Calculated properties

Formula	Space group	System	Theory	Remark	Hole mass (harmonic mean over directions) [m_e]
monoclinic NaLi₂Rh₃O₆	C2/m	-	GGA-PBEsol	doubtful	3.956
rhombohedral zinc germanium nitride (ZnGeN₂)	R3̄m	-	mBJ	-	0.713
antifluorite Na2Se	Fm-3m	at 1 GPa	PBEsol+SOC	-	0.697
β-cristobalite SiO2	I-42d	at 8 GPa	mBJ	-	6.830
rhombohedral octalithium stannate (Li₈SnO₆)	R3̄	-	GGA-PBEsol	doubtful	1.936
LiPN2	I-42d	+2% uniaxial strain along [100], other dimensions held	AM05	doubtful	1.214
rhombohedral AlBNAs	R3m	-	mBJ	-	0.326
rhombohedral ordered In₀.₅Al₀.₅N	R3̄m	-	PW91	doubtful	0.708
rhombohedral GaAlO₃	R3m	(0001) plane strained biaxially by -0.5%	PBE+D3(BJ)	doubtful	1.296
defect chalcopyrite cadmium indium selenide	I4̄	-	r²SCAN	-	0.298
cubic ordered Sr₀.₇₅Ca₀.₂₅S	Pm3̄m	-	GLLB-SC	-	0.630
half-Heusler LiCdAs	F4̄3m	-	r²SCAN+rVV10	-	0.093
monoclinic Y₂InCu₃O₆	C2/m	-	GGA-PBEsol	doubtful	2.662
MgAl2O4 spinel	Fd-3m	-	GGA-PBE	-	2.555
rhombohedral B₂AsSb	R3m	+3% uniaxial deformation along [0001], cell otherwise fixed	PBE+D3	-	0.231
tetragonal CaZnSbF	P4/nmm	-	LDA	doubtful: the gap is so narrow that the bands may be inverted	0.380